DFT results

Cl3HgK [Pm-3m] by PET-OMAD-S (machine-learned potential) → arithmetic mean of the Voigt and Reuss shear moduli 9.56 GPa, polycrystalline Young's modulus (Hill) 26.23 GPa, elastic stiffness constant C11 52.98 GPa, elastic stiffness constant C12 24.32 GPa, elastic stiffness constant C44 7.26 GPa, Poisson's ratio (Voigt–Reuss–Hill average) 0.371
BiPb2TaO6 [Amm2] by r²SCAN+rVV10 (remark: doubtful: it relaxed to a cell whose proportions differ from the given one's by over 8%) → volume 16.4 Å3/atom
Sn2Ge3Si3 [Cm], -0.8% uniaxial strain along [001] by GFN1-xTB (tight binding) → volume 24.9 Å3/atom
MgO2Zn [P3m1], under biaxial strain of -1.5% in the (0001) plane by vdW-DF-C09 → energy difference ΔE with respect to the unstrained lattice 2.637 meV atom⁻¹, average in-plane stress (tensile positive) -2.534 GPa